| Compound | System | Theory | Remark | Result |
|---|---|---|---|---|
| hydroxylated hexagonal La2O3(0001), with 10.0 OH per nm² | reaction Ru(dmbd)(CO)3 → RuC9H10O3* (in which the surface's O-H bond parts; Ru(dmbd)(CO)3 = tricarbonyl(2,3-dimethylbutadiene)ruthenium), 1.20 nm² cell | r2SCAN+rVV10 | the slab has a lower form; the surface has many forms, and lower ones may exist | interatomic distance across the newly formed C–O bond in the relaxed product 1.33 Å |
| amorphous MoO3 with 4.1 OH per nm² (a model of molybdenum's native oxide) | bis(cyclopentadienyl)ruthenium adsorbed, 1.46 nm² cell, gas at 10 Pa | transition-state theory on HSE06-D3(BJ)//r2SCAN+rVV10 | not checked against measurements; a structure isn't fully relaxed; an electron probably moves on adsorption; its electronic state is in doubt; one patch of a glass that a learned potential made; the adsorbed molecule is an ion | common logarithm of the fraction of sites occupied by the intact molecule at equilibrium at 250 °C, disregarding reactions -0.2 |
| OH-terminated amorphous HfO2 (6.7 OH nm⁻²) | tetrakis(dimethylamido)hafnium adsorbed on a full inhibitor layer of 1-hexyne (bound by BuCCH + OH* → C6H9* + H2O; 5.0 per nm²), less one molecule per cell,, 1.19 nm² surface unit cell | transition-state theory on optB88-vdW//r2SCAN+rVV10 | not checked against measurements; one patch of a glass that a learned potential made; with estimated vibrations | Arrhenius E_des for intact molecular desorption at 250 °C 1.02 eV; log10(k_des/s⁻¹) for molecular desorption at 150 °C 6.9; log10(k_des/s⁻¹) for molecular desorption at 250 °C 9.2; log10(k_des/s⁻¹) for molecular desorption at 350 °C 10.8 |
| bare Cu(111) | reaction [C4H9S]* + Ru(dmpd)2 → dmpd* + [C4H9S]Ru(dmpd) (Ru(dmpd)2 = bis(2,4-dimethylpentadienyl)ruthenium) at a full inhibitor layer of butanethiol (bound by BuSH → C4H9S* + ½ H2; 6.1 per nm²), 1.48 nm² cell, gas at 10 Pa | transition-state theory on optB88-vdW//r2SCAN+rVV10 | not checked against measurements; a surface atom is drawn up, over an unknown barrier; an inhibitor lifts off the surface, over an unknown barrier; from a constrained structure, not a true saddle; includes a rearrangement of the surface; with estimated vibrations | activation energy of the reaction from the adsorbed state, from the local Arrhenius slope at 250 °C 3.00 eV; base-10 logarithm of the unimolecular rate constant from the adsorbed state in s⁻¹ at 250 °C -14.5; log10 of the reaction probability at 250 °C -28.7 |
| pristine Ru(10-10) | reaction [C6H6N]* + MoCl5 → Cl* + [C6H6N]MoCl4* at a full inhibitor layer of aniline (bound by aniline → C6H6N* + ½ H2; 3.3 per nm²), in-plane cell area 0.92 nm², pressure of the gas 10 Pa | transition-state theory on optB88-vdW//r2SCAN+rVV10 | not checked against measurements; each molecule is taken to wait as the bound ion; its electronic state is in doubt; r2SCAN+rVV10's magnetism here may be an artefact; with estimated vibrations | decadic logarithm of the reverse reaction rate constant, k in s⁻¹, at 400 °C 10.0 |
| (0001) face of beta-Si3N4 carrying 6.0 silicon-hydrogen bonds and 6.0 NH groups per square nanometre | bis(cyclopentadienyl)ruthenium adsorbed, in-plane cell area 1.50 nm², pressure of the gas 10 Pa | transition-state theory on HSE06-D3(BJ)//r2SCAN+rVV10 | not checked against measurements | common logarithm of the fraction of sites occupied by the intact molecule at equilibrium at 250 °C, disregarding reactions -6.2 |
| pristine W(110) | HfCl4 adsorbed on a full inhibitor layer of pinacolborane (bound by HBpin → BC6H12O2* + ½ H2; 2.7 per nm²), less one molecule per cell,, 1.48 nm² surface unit cell | r2SCAN+rVV10 | the inhibitors move aside, over an unknown barrier | closest approach of the molecule's Cl to any surface W atom 2.49 Å; closest approach of the molecule's Hf to any surface W atom 2.68 Å; z(Hf, precursor) − z(top heavy atom, undisturbed layer) -3.0 Å; Bader charge of the adsorbate -0.79 e |
| Cu2O(100) with 5.6 bridging OH per nm² (a model of copper's native oxide), carrying the product of Mo(cht)(CO)3 → Mo(cht)(CO)2* + CO | reaction Mo(cht)(CO)2* + H2 → Mo(cht)(CO)2(H2) (which leaves the surface), in-plane cell area 1.43 nm², pressure of the gas 10 Pa | transition-state theory on r2SCAN+rVV10 | not checked against measurements; the reference surface relaxed to a lower form | log10(k_des/s⁻¹) of the gaseous product at 250 °C 11.0; log10 of the reaction probability at 250 °C -9.4 |
| pristine Ir(111) | MoCl5 adsorbed on a full inhibitor layer of (dimethylamino)trimethylsilane (bound by SiMe3(NMe2) → SiC5H14N* + ½ H2; 1.9 per nm²), 1.59 nm² surface unit cell | rev-vdW-DF2//r2SCAN+rVV10 | not checked against measurements; it binds more strongly between the inhibitors; the adsorbed precursor is ionized, so this holds only at about one per cell | molecular ΔE_ads (negative for binding) -1.34 eV |
| pristine Mo(110) | (tert-butylimido)tris(dimethylamido)tantalum adsorbed on a full inhibitor layer of butanethiol (bound by BuSH → C4H9S* + ½ H2; 5.9 per nm²), less one molecule per cell,, in-plane cell area 1.54 nm², pressure of the gas 10 Pa | transition-state theory on rev-vdW-DF2//r2SCAN+rVV10 | not checked against measurements; its electronic state is in doubt; with estimated vibrations | common logarithm of the fraction of sites occupied by the intact molecule at equilibrium at 250 °C, disregarding reactions -10.8 |
| bare Rh(111) | tetrakis(dimethylamido)hafnium adsorbed on a full inhibitor layer of butanethiol (bound by BuSH → C4H9S* + ½ H2; 7.0 per nm²), less one molecule per cell,, 0.99 nm² cell | r2SCAN+rVV10 | not checked against measurements; r2SCAN+rVV10's magnetism here may be an artefact; the reference layer relaxed to a lower form | molecular ΔE_ads (negative for binding) -0.64 eV |
| clean distorted cubic-phase TaN(100) | reaction Ta(NMe2)5 → Ta(NMe2)4* + NMe2* (Ta(NMe2)5 = pentakis(dimethylamido)tantalum) at a full inhibitor layer of bis(dimethylamino)dimethylsilane (bound by SiMe2(NMe2)2 → SiC4H12N* + C2H6N*; 1.3 per nm²), 1.54 nm² surface unit cell | rev-vdW-DF2//r2SCAN+rVV10 | not checked against measurements; a product has no bond to the surface, and might desorb; its electronic state is in doubt; the ideal slab's distortion is peculiar to this cell | energy of the adsorbed products relative to the separated reactants -0.06 eV |